DFT results

We ran DFT-HSE06 on LuYO2(O2) in #8 and found that its electronic part of the relative permittivity (ε_el) is 3.65, its lowest zone-centre optical mode frequency is 123 cm-1 and its max. Gamma-point phonon frequency (incl. LO/TO splitting) is 995 cm-1.

We ran DFT-HSE06 on Ba8HfTi7O24 in I4mm and found that its electronic part of the relative permittivity (ε_el) is 4.85, its lowest zone-centre optical mode frequency is -180 cm-1 and its max. Gamma-point phonon frequency (incl. LO/TO splitting) is 824 cm-1.

When beta-Sr2SiO4 in #14 is calculated with DFT-HSE06, the electronic part of the relative permittivity (ε_el) is 2.96, the lowest zone-centre optical mode frequency is 69 cm-1 and the max. Gamma-point phonon frequency (incl. LO/TO splitting) is 1032 cm-1.

When BaBi2Nb2O9 in Cmc21 is calculated with HSEsol, the electronic part of the relative permittivity (ε_el) is 5.11, the lowest zone-centre optical mode frequency is 25 cm-1 and the max. Gamma-point phonon frequency (incl. LO/TO splitting) is 915 cm-1.

We ran PBE0 on Sr2HfO4 in #138 and found that its electronic part of the relative permittivity (ε_el) is 3.57, its lowest zone-centre optical mode frequency is 35 cm-1 and its max. Gamma-point phonon frequency (incl. LO/TO splitting) is 820 cm-1.

We ran HSEsol on Pb2HgO2Cl2 in #12 and found that its electronic part of the relative permittivity (ε_el) is 4.69, its lowest zone-centre optical mode frequency is 52 cm-1 and its max. Gamma-point phonon frequency (incl. LO/TO splitting) is 617 cm-1.

We ran DFT-r2SCAN on gittinsite (CaZrSi2O7) and found that its electronic part of the relative permittivity (ε_el) is 3.18.

When SrTi2O5 in #62 is calculated with r2SCANh, the electronic part of the relative permittivity (ε_el) is 4.06, the lowest zone-centre optical mode frequency is 55 cm-1 and the max. Gamma-point phonon frequency (incl. LO/TO splitting) is 942 cm-1.

When SrMo3O10 in P21/c is calculated with r2SCANh, the electronic part of the relative permittivity (ε_el) is 4.22, the lowest zone-centre optical mode frequency is 37 cm-1 and the max. Gamma-point phonon frequency (incl. LO/TO splitting) is 1024 cm-1.

We ran r2SCANh on wolframite-type MgWO4 in P2/c and found that its electronic part of the relative permittivity (ε_el) is 3.95, its lowest zone-centre optical mode frequency is 99 cm-1 and its max. Gamma-point phonon frequency (incl. LO/TO splitting) is 942 cm-1.

We ran HSE06, on the structure from r2SCAN+rVV10 on K2MnBr5 in #107 and found that its electronic part of the relative permittivity (ε_el) is 4.01.

When LuMoO4 in #15 is calculated with HSE06, on the structure from r2SCAN+U, the electronic part of the relative permittivity (ε_el) is 4.79.